Simulation summary

According to r²SCAN+rVV10, zinc blende Al0.75Sc0.25N with P on 4.17% of the anion sites (stress-free, one quasi-random Al36Sc12P2N46 cell) has an average QTAIM atomic charge of Al of 2.47 e, an average QTAIM atomic charge of Sc of 1.88 e, an average QTAIM atomic charge of N of -2.33 e and an average QTAIM atomic charge of P of -2.34 e.
At the r²SCAN+rVV10 level, t-phase Hf0.25Zr0.75O2 (P42/nmc) with 12.5% Al (cation-site basis) and 3.12% compensating O vacancies (O-site basis) (stress-free, one quasi-random Zr21Hf7Al4O62 cell) (remark: the tetragonal cell is distorted, and is tetragonal only on average) shows an average QTAIM atomic charge of Al of 2.58 e, an average QTAIM atomic charge of Zr of 2.69 e, an average QTAIM atomic charge of Hf of 2.73 e and an average QTAIM atomic charge of O of -1.39 e.
According to r²SCAN+rVV10, AlN in the flat-layer P6_3/mmc-type hexagonal structure (planarity imposed), with Mg on 8.33% and Hf on 8.33% of cation sites (clamped to the wurtzite phase's (0001) plane at +3% biaxial strain, one quasi-random Al40Mg4Hf4N48 cell) has an average QTAIM atomic charge of Al of 2.52 e, an average QTAIM atomic charge of Mg of 1.70 e, an average QTAIM atomic charge of Hf of 2.34 e and an average QTAIM atomic charge of N of -2.44 e.
According to r²SCAN+rVV10, antipolar orthorhombic (Pbca) ZrO2 co-doped with 6.25 cat.% Al and 6.25 cat.% V (stress-free, one quasi-random Zr28Al2V2O64 cell) has an average QTAIM atomic charge of Al of 2.60 e, an average QTAIM atomic charge of Zr of 2.69 e, an average QTAIM atomic charge of V of 2.34 e and an average QTAIM atomic charge of O of -1.33 e.
According to r²SCAN+rVV10, aluminum- and molybdenum-codoped Hf0.5Zr0.5O2, space group Pbcn (No. 60), cation-site fractions 12.5% Al and 6.25% Mo (stress-free, one quasi-random Hf13Zr13Al4Mo2O64 cell) has an average QTAIM atomic charge of Al of 2.60 e, an average QTAIM atomic charge of Hf of 2.73 e, an average QTAIM atomic charge of Zr of 2.69 e, an average QTAIM atomic charge of Mo of 2.88 e and an average QTAIM atomic charge of O of -1.35 e.
At the r²SCAN+rVV10 level, monoclinic (P21/c) Hf0.5Zr0.5O2 with Al on 6.25% of the cation sites and Cl on 3.12% of the anion sites (stress-free, one quasi-random Hf15Zr15Al2O62Cl2 cell) shows an average QTAIM atomic charge of Al of 2.59 e, an average QTAIM atomic charge of Hf of 2.72 e, an average QTAIM atomic charge of Zr of 2.68 e, an average QTAIM atomic charge of O of -1.36 e and an average QTAIM atomic charge of Cl of -0.76 e.
According to r²SCAN+rVV10, rock salt AlN with In on 8.33% of the cation sites and Gd on 8.33% of the cation sites (stress-free, one quasi-random Al40In4Gd4N48 cell) has an average QTAIM atomic charge of Al of 2.52 e, an average QTAIM atomic charge of Gd of 1.89 e, an average QTAIM atomic charge of In of 1.70 e and an average QTAIM atomic charge of N of -2.40 e.
At the r²SCAN+rVV10 level, AlN in the flat-layer P6_3/mmc-type hexagonal structure (planarity imposed), with Zn on 16.7% and Ti on 16.7% of cation sites (clamped to the wurtzite phase's (0001) plane at -2% biaxial strain, one quasi-random Al32Zn8Ti8N48 cell) shows an average QTAIM atomic charge of Al of 2.52 e, an average QTAIM atomic charge of Zn of 1.12 e, an average QTAIM atomic charge of Ti of 2.02 e and an average QTAIM atomic charge of N of -2.21 e.
According to r²SCAN+rVV10, B3-type AlN with cation-site occupancies of 6.25% Mg and 2.08% W (stress-free, one quasi-random Al44Mg3WN48 cell) has an average QTAIM atomic charge of Al of 2.49 e, an average QTAIM atomic charge of Mg of 1.69 e, an average QTAIM atomic charge of W of 2.48 e and an average QTAIM atomic charge of N of -2.44 e.
According to r²SCAN+rVV10, rock salt AlN with Ga on 12.5% of the cation sites and Gd on 12.5% of the cation sites (stress-free, one quasi-random Al36Ga6Gd6N48 cell) has an average QTAIM atomic charge of Al of 2.52 e, an average QTAIM atomic charge of Gd of 1.90 e, an average QTAIM atomic charge of Ga of 1.70 e and an average QTAIM atomic charge of N of -2.34 e.
At the r²SCAN+rVV10 level, zinc blende AlN with Ca on 6.25% of the cation sites and compensating vacancies on 2.08% of the N sites (stress-free, one quasi-random Al45Ca3N47 cell) shows an average QTAIM atomic charge of Al of 2.48 e, an average QTAIM atomic charge of Ca of 1.39 e and an average QTAIM atomic charge of N of -2.47 e.